HSE06 hybrid DFT run on an O vacancy with 2 N in place of 2 O beside it near the interface of amorphous SiO2 on amorphous InGaZnO4, 1.6 Å into the amorphous SiO2 from interface 1 (remark: one site in one model; this method missed its lab check) finished: A_iso(14N) of the atom with the highest spin population, q = +1 = 22.8 MHz
HSE06 hybrid DFT run on interstitial O near SiO2-covered polar faces of GaN, 0.8 Å into the amorphous SiO2 from interface 1, the Ga face, (0001), of GaN against SiO2, bonded to 2 Ga + 1 Si at charge +1, bonded to 1 Ga + 1 Si at charge -2 (remark: one site in one model; the defect moves or rebonds away from this site; this method missed its lab check) finished: A_iso(14N) of the atom with the highest spin population, q = +1 = 21.1 MHz
HSE06 hybrid DFT run on near-interface N_O plus H in an a-Al2O3/a-In3GaZn2O8 stack, z = 0.1 Å into amorphous In3GaZn2O8, with z = 0 at interface 1 (remark: one site in one model; the passivant doesn't stay bonded at the defect; this method missed its lab check) finished: A_iso(14N) of the atom with the highest spin population, q = +3 = 33.2 MHz